Calculated properties

AgMo7 (C2/m), +2% biaxial strain in the (001) plane; DFT (PBEsol); DOS near EF (about ±0.2 eV) 0.704 states/eV per atom; total energy per atom referenced to zero strain 14.57 meV atom⁻¹; mean in-plane normal stress in the tension-positive convention 7.564 GPa
GaIn2Se2S2 (P3m1), at 8 GPa; PBE+D3(BJ); DOS near EF (about ±0.2 eV) 0.479 states/eV per atom
RuFe (Cmmm); DFT (PBEsol); DOS near EF (about ±0.2 eV) 1.324 states/eV per atom; ⟨vF⟩ 3.660 10⁵ m/s; spin polarization near EF -2.40 %; highest spin magnetic moment among all atomic sites 2.499 μB
Be2Si (Fm-3m), +1% biaxial strain in the (001) plane, other dimensions held; RPBE+D3; DOS near EF (about ±0.2 eV) 0.137 states/eV per atom; total energy per atom referenced to zero strain 1.543 meV atom⁻¹; mean in-plane normal stress in the tension-positive convention 2.042 GPa
hafnium nitride (HfN) (Fm-3m), on the lattice of TiN; DFT (PBEsol); DOS near EF (about ±0.2 eV) 0.239 states/eV per atom; ⟨vF⟩ 13.04 10⁵ m/s; Voigt–Reuss–Hill shear modulus 273.3 GPa; Young's modulus E in the Hill approximation 717.1 GPa; C11 1468 GPa; C12 220.8 GPa [experiment: unstrained HfN (cubic, Fm-3m): shear modulus = 202 GPa; unstrained HfN (rock salt, Fm-3m): Young's modulus = 498 GPa (orientation average from single-crystal elastic constants)]
Ni3PdSi4 (Pm), -1% uniaxial strain along [100]; DFT (PBE); DOS near EF (about ±0.2 eV) 0.309 states/eV per atom; total energy per atom referenced to zero strain 0.882 meV atom⁻¹; uniaxial normal stress (compression negative) -1.916 GPa
niobium (Nb); DFT (PBE); DOS near EF (about ±0.2 eV) 1.556 states/eV per atom; ⟨vF⟩ 5.491 10⁵ m/s
Nb2AsP (Imm2); LAK (remark: doubtful); DOS near EF (about ±0.2 eV) 0.147 states/eV per atom
PdIr2 (I4/mmm), -4.5% uniaxial strain along [001], other dimensions held; DFT (PBE); DOS near EF (about ±0.2 eV) 1.189 states/eV per atom; total energy per atom referenced to zero strain 38.75 meV atom⁻¹; uniaxial normal stress (compression negative) -20.00 GPa
MoW2 (P-3m1), -0.75% biaxial strain in the (0001) plane; DFT (PBE); DOS near EF (about ±0.2 eV) 0.492 states/eV per atom; ⟨vF⟩ 8.008 10⁵ m/s
InAgLi2 (F-43m); SCAN; DOS near EF (about ±0.2 eV) 0.300 states/eV per atom; ⟨vF⟩ 11.03 10⁵ m/s
SnZrTe4 (P2/m), +1% uniaxial strain along [001]; PBE+D3(BJ); DOS near EF (about ±0.2 eV) 0.468 states/eV per atom; total energy per atom referenced to zero strain 0.400 meV atom⁻¹; uniaxial normal stress (compression negative) 0.463 GPa
gallium (Ga) (Cmce), +2.4% uniaxial strain along [010], other dimensions held; DFT (PBE); DOS near EF (about ±0.2 eV) 0.205 states/eV per atom
NbTiSr2O6 (P4/mmm), -1.5% biaxial strain in the (001) plane; DFT (r2SCAN); DOS near EF (about ±0.2 eV) 0.211 states/eV per atom; total energy per atom referenced to zero strain 7.442 meV atom⁻¹; mean in-plane normal stress in the tension-positive convention -6.633 GPa
CoNiAl (Cm), +2% biaxial strain in the (001) plane, other dimensions held; DFT-LDA; DOS near EF (about ±0.2 eV) 1.038 states/eV per atom; spin polarization near EF -29.34 %; highest spin magnetic moment among all atomic sites 0.540 μB
NbRuSr2O6 (P4/mmm); DFT (PBE); DOS near EF (about ±0.2 eV) 0.246 states/eV per atom; highest spin magnetic moment among all atomic sites 0.881 μB
Pt5InAs (P4/mmm), +1% biaxial strain in the (100) plane; DFT (PBE); DOS near EF (about ±0.2 eV) 0.207 states/eV per atom; total energy per atom referenced to zero strain 2.103 meV atom⁻¹; mean in-plane normal stress in the tension-positive convention 1.801 GPa
NbTi4N5 (R-3m), +1.6% uniaxial strain along [0001]; DFT (PBEsol); DOS near EF (about ±0.2 eV) 0.419 states/eV per atom; total energy per atom referenced to zero strain 2.760 meV atom⁻¹; uniaxial normal stress (compression negative) 6.090 GPa
Sn2Si3Ge5 (Cm), -1.2% biaxial strain in the (100) plane; DFT (PBE) (remark: doubtful); DOS near EF (about ±0.2 eV) 0.025 states/eV per atom
Bi2GaTl (P4/mmm), -0.8% uniaxial strain along [100]; LAK; DOS near EF (about ±0.2 eV) 0.480 states/eV per atom; total energy per atom referenced to zero strain 0.589 meV atom⁻¹; uniaxial normal stress (compression negative) -0.235 GPa
AgPtNb3W3 (Pmmm), on the lattice of W3Mo3PtAg; DFT-LDA; DOS near EF (about ±0.2 eV) 0.919 states/eV per atom
PdTe2 (P-3m1), +2% biaxial strain in the (0001) plane, other dimensions held; DFT (r2SCAN); DOS near EF (about ±0.2 eV) 0.471 states/eV per atom
AgCo (Cmmm); DFT (PBEsol); DOS near EF (about ±0.2 eV) 1.165 states/eV per atom; ⟨vF⟩ 3.019 10⁵ m/s; spin polarization near EF -75.07 %; highest spin magnetic moment among all atomic sites 1.735 μB
LiAg2As (Fm-3m); DFT-LDA; DOS near EF (about ±0.2 eV) 0.140 states/eV per atom